Simulation summary

amorphous Ta$_{2}$O$_{5}$ with 4.7 OH per 100 Å² of surface, reaction O-H* + MoCl5 → O-MoCl4* + HCl, 1.27 nm² cell by rev-vdW-DF2//r²SCAN+rVV10 (remark: r2SCAN+rVV10 missed its lab check on barriers; a higher saddle may lie on the way; includes a surface proton's move; one patch of a glass that a learned potential made; other bonds change too; the slab has a lower form) => barrier height measured from the adsorbed state 0.31 eV
VSi2 (space group P6222), jump of one host Si atom into a neighboring Si vacancy, 2.56 Å jump with fractional vector 0.33, 0.65, 0 by r²SCAN (remark: not checked against measurements) => saddle-point energy relative to the initial state 0.51 eV
initially bare CoSi2(111), ending in a Si-Co-Si trilayer, after adsorbing 12.8 F per nm², reaction 1/2 F2(g) → F(surface), 1.10 nm² cell by r²SCAN+rVV10 (remark: not checked against measurements; a rebuilt layer, which a real surface needn't reach) => mean energy of reaction for building up this coverage from zero -4.29 eV, avg. reaction energy, initial coverage 8.2 nm⁻², final coverage as stated -3.99 eV
hafnon (hafnium silicate), hafnium monovacancy ($\mathrm{V_{Hf}}$), charge -1, spin 1/2, about C1 symmetry by r²SCAN on HSE06 geometries (remark: this charge is never the stable one) => total spin population on the Hf atoms -0.01 electrons, total spin population on the O atoms 1.02 electrons, total spin population on the Si atoms -0.01 electrons
amorphous InZnO_x (In/Zn = 1/5), O atom (of those within 4 Å) whose 1s level changes most at an O vacancy (charge +2) by r²SCAN ΔSCF (remark: not checked against measurements; a learned potential made the glass; without the cell's charged background, about 0.2 eV higher per unit of positive charge; some sites include a lasting rearrangement of the glass) => mean O 1s core-level binding-energy shift over 8 sites (relative to the O mean in the defect-free film) 0.09 eV, O 1s core-level binding energy shift relative to the O average in the defect-free film (minimum over 8 sites) -0.67 eV, O 1s core-level binding energy shift relative to the O average in the defect-free film (maximum over 8 sites) 0.69 eV, O 1s core-level binding energy shift relative to the O average in the defect-free film, averaged over the 3 sites bonded to 1 In and 3 Zn 0.24 eV, mean O 1s binding energy of the 4 sites bound to 4 Zn minus that of all O atoms in the defect-free film 0.18 eV
oxygen vacancy in amorphous In–Ga–Zn–O (In:Ga:Zn = 2:1:2), mean over sites by HISS (remark: a learned potential made the glass; not checked against measurements) => lowest single-hop barrier, charge +2, vacancy moving 0.64 eV
the reaction NH3* + Br* → NH2* + HBr* on Al-terminated γ-TiAl(110) by r²SCAN+rVV10//rev-vdW-DF2 (remark: not checked against measurements; the slab's lower magnetic state isn't used) => reaction energy at infinite separation of the adsorbed species 1.13 eV
SiH2(NMe2)2 adsorbed on fluorinated monoclinic HfO2(-111), with 18.3 F per nm², coverage 0.76 per nm², intact by HSE06-D3//r²SCAN+rVV10 (remark: not checked against measurements; the surface is metastable, as it has a lower form; a bond of the surface opens) => E$_{ad}$ (negative values indicate attraction to the surface) -1.35 eV
gas-phase reaction NbHF4 → NbF3 + HF by PBE0-D3(BJ) (remark: not checked against measurements; the products need a change of spin) => enthalpy of activation at 298 K (one step) 225.8 kJ/mol, ΔS^‡ for one step at 298 K, 1 bar 11 J/(mol K)
dihafnium silicide (space group I4/mcm), silicon self-interstitial ($\mathrm{Si_{i}}$), in an open site, not as a dumbbell, lowest such form found by r²SCAN + dilute-defect thermodynamics with r²SCAN vibrations (remark: not checked against measurements) => log10 of the equilibrium defect concentration per lattice site at 400 °C in the stoichiometric crystal -33.0, log₁₀ of the thermal-equilibrium defect concentration per lattice site at 400 °C for an 0.2 at.% Hf excess -49.0, log₁₀ of the thermal-equilibrium defect concentration per lattice site at 400 °C for an 0.2 at.% Si excess -21.8
Al-site Mn at the [1$\bar{1}$0] symmetric tilt Σ3 (112) grain boundary in CsCl-type RuAl, one solute atom per 0.87 nm² by GGA-PBEsol (remark: not checked against measurements) => lowest segregation energy, referenced to a substitutional site in bulk RuAl (negative values favour segregation) -0.24 eV
Ru(chd)(CO)3 adsorbed on Ru(10-11), chd: 1,3-cyclohexadiene by RPBE//rev-vdW-DF2 (remark: the same calculation in rev-vdW-DF2 missed its lab check on binding energies; some starts fell apart, so it may be short-lived) => G$_{ads}$ (harmonic), 10 Pa, 200 °C -0.13 eV, G$_{ads}$ (harmonic), 10 Pa, 300 °C 0.19 eV, G$_{ads}$ (harmonic), 10 Pa, 400 °C 0.51 eV
perovskite cell of 4 SrTiO$_{3}$ units with 1 of its titanium atoms replaced by hafnium, (001) film at +1% biaxial strain, space group P1, pseudocubic axes a ≤ b by LDA (remark: not checked against measurements; for one orientation of the dopants; the cell is polar, so this may be a frozen ferroelectric's response; omits the quantum motion that keeps real SrTiO3 non-polar; includes local shifts around the defects) => ionic contribution to the polarization based on formal charges 16.1 μC/cm2
interstitial O in a stack of orthorhombic Hf0.5Zr0.5O2 between TiN(111) electrodes, 1.4 Å from the electrode's outer plane at interface 1, 6.3×10¹³ per cm² by HSE06 (remark: one site in one model; run without spin) => electrons donated by the defect to the electrode (Bader) -0.79, charge state of the O atom by Bader charge partitioning -1.48 e
interstitial F in amorphous In-Zn oxide (In:Zn = 2:1), mean over 5 sites with 1 In + 2 Zn around the defect's anion, Fermi level at the conduction band minimum, against ½F2 by HSE06 (remark: a learned potential made the glass; not checked against measurements) => defect formation energy, q = -1 -2.79 eV
gas-phase reaction CH3CH2SH + Si(OH)(OSiH3)3 → H2O + Si(OSiH3)3(SCH2CH3), second reactant: a molecular model of a lone silanol; surface modeled: silica by PBE0-D3(BJ)//ωB97X-D3(BJ) (remark: not checked against measurements) => ΔH$_{rxn}$ at 298 K 43.0 kJ/mol
one HCl molecule on free-standing monolayer h-BN with a ten-atom hole (two fused rings) whose 8 rim atoms each carry one H, the relaxed defect's two sides differ, and one is called the upper by transition-state theory on rev-vdW-DF2 on r²SCAN+rVV10 geometries (remark: not checked against measurements; rough, by a factor of ten or more; no tunnelling) => common logarithm of the passage rate in s⁻¹ through one opening from gas at 1 bar and 25 °C 2.9, common logarithm of the passage rate in s⁻¹ through one opening from gas at 1 bar and 400 °C 4.5
zirconium nitride (space group Fm$\bar{3}$m), V_Zr–C complex, C next to 1 N, host N displaced off the lattice sites, including the vacancy's formation, C taken from CH4 with release of H2, removed Zr referred to the pure element by r²SCAN (remark: not checked against measurements) => dissolution energy neglecting zero-point vibrations 6.92 eV, ZPE-corrected solution energy 6.40 eV
Br in place of one W atom 3.1 Å below the W(100) surface by BEEF-vdW on rescaled rev-vdW-DF2 geometries (remark: the same calculation in rev-vdW-DF2 missed its lab check on pure metals; reference state: run without spin, though it may be magnetic) => segregation energy relative to the equivalent site 4.6 Å below the surface (negative if this site is favored) -0.57 eV
IGZO (space group P2/m), phosphorus substitutional on oxygen ($\mathrm{P_{O}}$), with its cations ordered, on the O site with 3 In + 1 Zn neighbours at a mean 2.12 Å, net spin 1 μB at charge +6 and 0 μB at charge +5 by HSE06 (remark: it has rearranged away from the named sites; one charge is never the lowest (negative U); an unsure charge correction; such barriers missed their lab check, and real ones can be far lower) => Marcus-theory energy barrier to electron capture, initial charge +6 0.72 eV, classical hole capture barrier at charge +5 from the configuration coordinate diagram 0.12 eV, Marcus activation energy for hole capture by the defect in charge state +5 0.11 eV
gas-phase dissociation LaHEt2 → LaHEt + C2H5 by PBE0-D3(BJ)//ωB97X-D3(BJ) (remark: not checked against measurements) => ΔE$_{diss}$(0 K) 2.59 eV
silicon (100) surface in the 2×1 reconstruction with one hydrogen atom bonded to each dimer atom, N atom (in C2H6N; bonded to 2 C, and to Si of the surface) of reacted Sn(NMe2)4 (split into C6H18N3Sn (on Si) and C2H6N (on Si)), coverage 0.85 per nm² by r²SCAN+rVV10 (remark: other products may be lower) => N–C bond length 1.46 Å, d(N–Si_surf) 1.74 Å, z coordinate relative to the highest non-hydrogen atom of the slab without adsorbate 1.7 Å
the coincidence interface of C54 TiSi2(001) with Ru(0001), matched at 1:3 surface cells, rotated by 29.9°, Ru strained by 2% and 1.4%, with a the shortest axis and c the longest by RPBE (remark: the same calculation in r2SCAN missed its lab check; an idealized interface) => adhesion energy 4.20 J/m2
bromine–niobium neutral-atom pair in isolation, lowest electronic state found, relative to the separate atoms by scalar-relativistic Hartree-Fock (remark: not checked against measurements) => energy relative to the separated atoms at R = 0.7 Å 693.6 eV, energy relative to the separated atoms at R = 0.8 Å 434.1 eV, energy relative to the separated atoms at R = 0.9 Å 282.6 eV, energy relative to the separated atoms at R = 1 Å 187.0 eV, energy relative to the separated atoms at R = 1.1 Å 125.5 eV, energy relative to the separated atoms at R = 1.2 Å 83.63 eV
vacuum-separated HfO$_{2}$ (100) slab containing 6 cation planes and constructed from the non-centrosymmetric orthorhombic structure (space group Pca2_1), polar axis c, 1×2 cell, bare, doped with 1 Al for Hf and 1 interstitial H per 51 Å² cell, dopants in the second cation layer by r²SCAN on r²SCAN+rVV10 geometries (remark: not checked against measurements; includes a lasting rearrangement of the host) => Al solution energy with α-Al2O3 and H$_{2}$O as reactants and monoclinic HfO$_{2}$ as product -0.341 eV per Al, doping-induced change in the vacuum level difference (dopant-side surface minus opposite surface) 0.24 eV
the C54 TiSi2(001) / CsCl-type IrAl(110) junction, listed from the bottom up, matched at 5:8 surface cells, strained by up to 1.2%, each crystal's close-packed rows turned from the last one's by 23°, with a the shortest axis and c the longest by PBEsol + Landauer transport (remark: the same calculation in r2SCAN missed its lab check on sharp joins of pure metals; an idealized interface) => RA 5.78 fΩ m², average reflection probability for electrons incident from the lower TiSi$_{2}$ 77.0 %, mean reflection probability, electrons incident from upper IrAl 62.6 %, G/A (Landauer) 0.1207 ×10¹⁵ S/m²
Ti_3 on clean β-Si$_{3}$N$_{4}$(0001), lowest form found, including any reaction with the surface by GGA-PBEsol (remark: the same calculation in r2SCAN+rVV10 missed its lab check; it reacts with the surface, and a lower structure may well be missing; the surface is metastable, as it has a lower form) => island binding energy per atom with respect to well-separated adatoms (> 0 if bound) -0.54 eV, formation energy per atom relative to the bulk metal -0.90 eV, cluster binding energy per atom with respect to atoms in vacuum (> 0 if bound) 6.72 eV
sinoite (disilicon dinitride oxide), oxygen monovacancy ($\mathrm{V_{O}}$), net spin 1 μB at charge +1 and 0 μB at charge 0 by HSE06 (remark: one charge is never the lowest (negative U); from an extrapolated curve; such barriers missed their lab check, and real ones can be far lower) => classical electron capture barrier at charge +1 from the configuration coordinate diagram 2.06 eV
IrNb$_{3}$ (space group Pm$\bar{3}$n), r2SCAN structure by GGA-PBEsol => ρ₀λ figure of merit in the constant-mean-free-path approximation 12.7 ×10⁻¹⁶ Ω m²
the gas-phase reaction GeCl3 → GeCl2 + Cl by a collision-limit estimate on PBE0-D3(BJ) (remark: not checked against measurements) => upper-limit estimate of log10(k$_{∞}$ / s⁻¹) at T = 200 °C -5.6, upper-limit estimate of log10(k$_{∞}$ / s⁻¹) at T = 300 °C -1.8, upper-limit estimate of log10(k$_{∞}$ / s⁻¹) at T = 400 °C 0.9
one Pt atom on free-standing monolayer h-BN with a single B vacancy by rev-vdW-DF2 on r²SCAN+rVV10 geometries (remark: the same calculation in r2SCAN+rVV10 missed its lab check) => maximum binding energy over all sites, relative to the free atom (positive = bound) 7.26 eV, energy at the penetration transition state, referenced to the free atom -5.91 eV, energy at the most stable site relative to an adatom on the pristine sheet -5.48 eV, energy of the penetration transition state referenced to the adatom on the pristine sheet -4.13 eV
Cl/Cu(111) at a coverage of 4.6 atoms/nm², recoil ejection of Cl from the surface, kick along the outward normal to the Cl atom, which has 3 Cl-Cu bonds to the surface and is outermost, 0.66 nm² cell at 0 K by r²SCAN molecular dynamics (remark: not checked against measurements) => outward E$_{kin}$ of Cl after escape (estimate for 3.74 eV recoil) 0.14 eV, outward E$_{kin}$ of Cl after escape (estimate for 5.138 eV recoil) 1.58 eV